{"compound": "amorphous SiO2 with 4.1 OH per nm²", "system": "band of the O-H stretch of hydrogen-bonded OH bonded to Si (the lower in wavenumber of 2 such; one mode per cell) at the reacting site before the step O-H* + O-Hf(OH)3* → (O)2Hf(OH)2* + H2O (earlier: HfCl4 binds at O-H and loses Cl as HCl, then H2O replaces the grafted group's Cl with OH, releasing HCl (three times)), 1.5 nm² cell", "method": "r2SCAN+rVV10", "remark": "one small patch, and a learned potential made the glass", "average length of the stretching bonds [Å]": 0.995, "bond-parallel Cartesian force constant k_∥ between the two bonded atoms [eV/Å²]": 34.7, "hydrogen-to-oxygen distance in the hydrogen bond [Å]": 1.64}